First-principles data

Mo2S3Se (C2/m), ultrathin sheet, 1 layer by DFT-LDA => E_f -0.9 eV per atom
Ga2Al4As3Sb3 (Pm) by PBE+D3(BJ) => E_f -0.2 eV per atom
MnFeCo (Fmm2) by DFT (PBE) (remark: doubtful: it includes the strain energy of another functional's geometry) => E_f 0.1 eV per atom
Ga3Al3As5N (P31m) by PET-OMAD-S (machine-learned potential) => E_f -0.4 eV per atom
TaNb2N3 (R32) by DFT (PBE) => E_f -1.1 eV per atom
orthorhombic perovskite SrZrO3 (Pnma) by WC (remark: doubtful: it includes the strain energy of another functional's geometry) => E_f -3.4 eV per atom; vs observed: formation enthalpy -1767.3 kJ/mol, or -3.6634 eV/atom (298 K)
TiSiC2 (P63mc) by DFT (PBEsol) => E_f -0.1 eV per atom
NiAl2 (P21/m) by DFT (PBE) => E_f -0.3 eV per atom
Ga3Al3N2P4 (Cm) by PET-OMat-S (machine-learned potential) => E_f -0.4 eV per atom
Au4Pb2AsP2Sb (Cm) by DFT (PBE) => E_f 0.1 eV per atom
CrFeBr6 (R3) by rev-vdW-DF2 (remark: not the ground state) => E_f -0.8 eV per atom
MgCd2Hg3S6 (Cm) by SCAN (remark: doubtful: it includes the strain energy of another functional's geometry) => E_f -0.6 eV per atom
SnSiO4 (I41md) by DFT (PBEsol) => E_f -2.2 eV per atom
In2Al2PSb3 (Pmm2) by revPBE (remark: doubtful: it includes the strain energy of another functional's geometry) => E_f -0.2 eV per atom
Ta2Si (I4/mcm) by SevenNet-0 (machine-learned potential) => E_f -0.6 eV per atom; vs observed: formation enthalpy -127 kJ/mol, or -0.438 eV/atom (298 K)
CsTlMg2Cl6 (P-6m2) by DFT (PBE) (remark: doubtful: it includes the strain energy of another functional's geometry) => E_f -1.8 eV per atom